Computed values

KFeCr2O8 (space group C2/m) was studied in r²SCAN+U, where its ΔV/V0 on K insertion equals 8.2 %, its average K intercalation voltage equals 2.95 V, its mean binding energy of potassium in the interstices equals 2.95 eV per atom, its potassium uptake in atoms per formula unit equals 1 and its energy above the convex hull of competing phases when fully loaded with potassium equals 59 meV/atom.